Simulation summary

Q: What does DFT-r2SCAN give for Pt3Al on amorphous Al2O3 (remark: a learned potential made the glass; this method failed a lab check: effective work function on HfO₂)?
A: The effective work function is 5.00 eV.

Q: What does DFT-r2SCAN give for the Al2O3–NbRe interface (remark: a learned potential made the glass; this method failed a lab check: effective work function on HfO₂)?
A: The effective work function is 3.85 eV.

Task: estimate the DFT-r2SCAN result for the SiO2–GaNi interface (remark: a learned potential made the glass).
Answer: effective work function 4.37 eV, work function of the parted electrode 4.41 eV and unrelaxed work of separation 0.188 J/m²

Q: What does DFT-r2SCAN give for the ZrO2–AuBa interface (remark: a learned potential made the glass; this method failed a lab check: effective work function on HfO₂)?
A: The effective work function is 3.55 eV.

Q: What does DFT-r2SCAN give for the ZrO2–Ir3V interface (remark: a learned potential made the glass; this method failed a lab check: effective work function on HfO₂)?
A: The effective work function is 4.55 eV.

Task: estimate the DFT-r2SCAN result for the Al2O3–Nb3Sc interface (remark: a learned potential made the glass; this method failed a lab check: effective work function on HfO₂).
Answer: effective work function 3.65 eV

Q: What does DFT-r2SCAN give for the Al2O3–TaTc interface (remark: a learned potential made the glass; this method failed a lab check: effective work function on HfO₂)?
A: The effective work function is 4.10 eV.

Q: What does DFT-r2SCAN give for PtTa on amorphous SiO2 (remark: a learned potential made the glass)?
A: The effective work function is 4.29 eV, the work function of the parted electrode is 4.38 eV and the unrelaxed work of separation is 1.32 J/m².

Q: What does DFT-r2SCAN give for the Al2O3–GaPt interface (remark: a learned potential made the glass; this method failed a lab check: effective work function on HfO₂)?
A: The effective work function is 4.33 eV.

Task: estimate the DFT-r2SCAN result for the HfO2–MoTc interface (remark: a learned potential made the glass; this method failed a lab check: effective work function on HfO₂).
Answer: effective work function 4.00 eV

Q: What does DFT-r2SCAN give for the Al2O3–Lu3Al interface (remark: a learned potential made the glass; this method failed a lab check: effective work function on HfO₂)?
A: The effective work function is 3.46 eV.

Q: What does DFT-r2SCAN give for the HfO2–Ti interface (remark: a learned potential made the glass; this method failed a lab check: effective work function on HfO₂)?
A: The effective work function is 3.54 eV.

Q: What does DFT-r2SCAN give for the ZrO2–BaTi interface (remark: a learned potential made the glass; this method failed a lab check: effective work function on HfO₂)?
A: The effective work function is 3.55 eV.

Task: estimate the DFT-r2SCAN result for the ZrO2–BiCo interface (remark: a learned potential made the glass; this method failed a lab check: effective work function on HfO₂).
Answer: effective work function 4.24 eV

Q: What does DFT-r2SCAN give for Pd3Ta on amorphous ZrO2 (remark: a learned potential made the glass; this method failed a lab check: effective work function on HfO₂)?
A: The effective work function is 4.37 eV.

Q: What does DFT-r2SCAN give for the SiO2–Tc3Sc interface (remark: a learned potential made the glass)?
A: The effective work function is 3.85 eV, the work function of the parted electrode is 3.19 eV and the unrelaxed work of separation is 2.53 J/m².

Q: What does DFT-r2SCAN give for the HfSiO4–CoSb interface (remark: a learned potential made the glass; this method failed a lab check: effective work function on HfO₂)?
A: The effective work function is 4.68 eV.

Q: What does DFT-r2SCAN give for the SiO2–Al3Pd interface (remark: a learned potential made the glass)?
A: The effective work function is 3.99 eV, the work function of the parted electrode is 4.24 eV and the unrelaxed work of separation is 0.558 J/m².

Task: estimate the DFT-r2SCAN result for the Al2O3–Hf3Cd interface (remark: a learned potential made the glass; this method failed a lab check: effective work function on HfO₂).
Answer: effective work function 3.74 eV

Q: What does DFT-r2SCAN give for the HfSiO4–Ir3Ga interface (remark: a learned potential made the glass; this method failed a lab check: effective work function on HfO₂)?
A: The effective work function is 4.74 eV.

Task: estimate the DFT-r2SCAN result for the ZrO2–Zr3Fe interface (remark: a learned potential made the glass; this method failed a lab check: effective work function on HfO₂).
Answer: effective work function 3.68 eV

Task: estimate the DFT-r2SCAN result for the SiO2–Ti3Pt interface (remark: a learned potential made the glass).
Answer: effective work function 3.66 eV, work function of the parted electrode 3.51 eV and unrelaxed work of separation 2.46 J/m²

Q: What does DFT-r2SCAN give for the HfO2–Tc3Ti interface (remark: a learned potential made the glass; this method failed a lab check: effective work function on HfO₂)?
A: The effective work function is 3.99 eV.

Q: What does DFT-r2SCAN give for the Al2O3–MnSi interface (remark: a learned potential made the glass; this method failed a lab check: effective work function on HfO₂)?
A: The effective work function is 4.48 eV.

Task: estimate the DFT-r2SCAN result for the SiO2–AuPt interface (remark: a learned potential made the glass).
Answer: effective work function 5.04 eV, work function of the parted electrode 5.28 eV and unrelaxed work of separation 0.229 J/m²

Q: What does DFT-r2SCAN give for RuTa on amorphous HfO2 (remark: a learned potential made the glass; this method failed a lab check: effective work function on HfO₂)?
A: The effective work function is 3.94 eV.

Task: estimate the DFT-r2SCAN result for the Al2O3–NbRu interface (remark: a learned potential made the glass; this method failed a lab check: effective work function on HfO₂).
Answer: effective work function 4.09 eV

Q: What does DFT-r2SCAN give for the HfSiO4–Re3Ta interface (remark: a learned potential made the glass; this method failed a lab check: effective work function on HfO₂)?
A: The effective work function is 4.28 eV.

Task: estimate the DFT-r2SCAN result for the HfO2–Ga3Ba interface (remark: a learned potential made the glass; this method failed a lab check: effective work function on HfO₂).
Answer: effective work function 3.28 eV

Q: What does DFT-r2SCAN give for the HfO2–W3Ti interface (remark: a learned potential made the glass; this method failed a lab check: effective work function on HfO₂)?
A: The effective work function is 3.80 eV.

Q: What does DFT-r2SCAN give for the SiO2–CoY interface (remark: a learned potential made the glass)?
A: The effective work function is 3.06 eV, the work function of the parted electrode is 2.86 eV and the unrelaxed work of separation is 2.14 J/m².

Task: estimate the DFT-r2SCAN result for the ZrO2–Y interface (remark: a learned potential made the glass; this method failed a lab check: effective work function on HfO₂).
Answer: effective work function 3.57 eV